With PBEsol on HSE06 geometries, we obtain for a S-on-Si substitution (SSi) in 4H-SiC (P6₃mc, No. 186) (4H polytype, charge -1, spin 1/2, on the quasi-cubic site of Si, about Cs symmetry, nucleus: Si with 4 C at 1.88 to 1.89 Å, 1.88 Å from the atom with the most spin, mean of 2 alike) (remark: the isotropic part lacks core polarization) an isotropic ²⁹Si hyperfine coupling a of 4.74 MHz and an axial ²⁹Si hyperfine coupling b (A∥ = a + 2b) of -1.02 MHz.